According to r²SCAN+D3(BJ)-ATM, Mg2SiO4 in P-3m1 (+3% biaxial strain in the (0001) plane) has a lowest optical phonon frequency at Γ (imaginary shown as negative) of 163.0 cm-1, a mean clamped-ion dielectric constant of 2.694, a mean long-wavelength refractive index of 1.641 and a ne − no of 0.013. Experiment gives unstrained Mg2SiO4 (forsterite, Pnma) a refractive index of 1.7 and a size of the birefringence of 0.035 (at 589 nm).
According to optB86b-vdW, CoGePt in F4̄3m has a lowest optical phonon frequency at Γ (imaginary shown as negative) of 196.4 cm-1.
At the HSE06 level, Mg3MoAs4 in Pmn21 shows a lowest optical phonon frequency at Γ (imaginary shown as negative) of 37.14 cm-1.
According to r²SCAN, MgHgO2 in R-3m has a lowest optical phonon frequency at Γ (imaginary shown as negative) of 129.5 cm-1.
At the HSE06 level, As₂CaCoRu in I4̄m2 (remark: doubtful: it relaxed to a cell whose proportions differ from the given one's by over 8%) shows a lowest optical phonon frequency at Γ (imaginary shown as negative) of 152.7 cm-1.
At the MACE-MPA-0 (machine-learned potential) level, AlGe₂O₆Ta in Pmm2 shows a lowest optical phonon frequency at Γ (imaginary shown as negative) of -237.6 cm-1.
According to PBEsol, CN₃Nb₂Zr₂ in Cmmm has a lowest optical phonon frequency at Γ (imaginary shown as negative) of 98.95 cm-1.
At the r²SCAN level, AgO₂Pd in Pmmm shows a lowest optical phonon frequency at Γ (imaginary shown as negative) of 112.8 cm-1.